{"formula": "zinc-blende CdTe", "sg": "F-43m", "case": "vacancy of Te, charge +2", "xc": "r²SCAN", "remark": "such values missed their lab check, which had only other elements", "initial-state Cd 3d binding-energy shift from the perfect crystal (mean over 4 atoms 3.6 Å from the defect's centre) [eV]": 0.87, "initial-state Te 3d binding-energy shift from the perfect crystal (mean over 12 atoms 4.7 Å from the defect's centre) [eV]": 0.58}